Task: estimate the PET-OMAD-S (machine-learned potential) result for SnAg₂AsSe₄ (space group P1).
Answer: energy of formation -0.2 eV per atom

Q: What does DFT-LDA give for AuSrP (space group I-4m2) (remark: doubtful: it includes the strain energy of another functional's geometry)?
A: The energy of formation is -0.9 eV per atom.

Task: estimate the DFT (PBEsol) result for RhW (space group Pmma).
Answer: energy of formation -0.2 eV per atom

Q: What does r2SCAN meta-GGA give for Cs3RbSn4Bi4 (space group Cm)?
A: The energy of formation is -0.4 eV per atom.

Q: What does DFT (PBEsol) give for VTiB₂ (space group C2/m) (superlattice with 4/4 periodicity)?
A: The energy of formation is -0.9 eV per atom.

Q: What does MACE-MPA-0 (machine-learned potential) give for PdNiIn2Bi (space group P3m1)?
A: The energy of formation is -0.2 eV per atom.

Task: estimate the DFT (PBEsol) result for V2Cu2AlIn (space group P4mm) (1 + 1 superlattice).
Answer: energy of formation -0.1 eV per atom

Q: What does SCAN give for LiNbO3-type zinc metatitanate (space group R3c) (remark: doubtful: it includes the strain energy of another functional's geometry)?
A: The energy of formation is -2.7 eV per atom.
When ZnTiO3 (R-3) is measured, the formation enthalpy is -309.1 kcal/mol, or -2.681 eV/atom (298 K).

Task: estimate the DFT-LDA result for MoTaTi₂GeSi (space group P4mm) (superlattice with 1/1 periodicity) (remark: doubtful: it includes the strain energy of another functional's geometry).
Answer: energy of formation -0.4 eV per atom

Task: estimate the DFT-LDA result for TaNbS (space group P21/m) (2 + 2 superlattice) (remark: doubtful: it includes the strain energy of another functional's geometry).
Answer: energy of formation -0.8 eV per atom

Q: What does r2SCAN meta-GGA give for AlZn₂La₂Ca₂ (space group R3m) (superlattice with 4/4 periodicity)?
A: The energy of formation is -0.2 eV per atom.

Q: What does AM05 give for rock-salt strontia?
A: The energy of formation is -2.9 eV per atom.
In the lab, it shows a formation enthalpy of -141.1 kcal/mol (NaCl type).

Task: estimate the DFT (PBEsol) result for Sn₂Ru (space group I4/mcm).
Answer: energy of formation -0.2 eV per atom

Q: What does SevenNet-l3i5 (machine-learned potential) give for NbVC2 (space group Pmmn) (2 + 2 superlattice)?
A: The energy of formation is -0.4 eV per atom.

Q: What does DFT-LDA give for WRuO₄ (space group Cmmm) (superlattice with 1/1 periodicity) (remark: doubtful: it includes the strain energy of another functional's geometry)?
A: The energy of formation is -1.9 eV per atom.

Task: estimate the HSE06 hybrid DFT result for ZnY₃Mg₂ (space group P-3m1) (remark: doubtful: it includes the strain energy of another functional's geometry).
Answer: energy of formation -0.2 eV per atom